Simulation summary

Calculations on C11H11N5O7 (No. 2) with r2SCAN+rVV10 yield a calculated E_gap of 1.91 eV.
Calculations on Li3OsH7 (Cm) with DFT-HSE06 yield a calculated E_gap of 4.48 eV.
With DFT-HSE06, we obtain for Am2BrF4 (R-3m) a calculated E_gap of 0.00 eV.
With DFT-HSE06, we obtain for NaHfO(PO4) (No. 15) a calculated E_gap of 6.39 eV.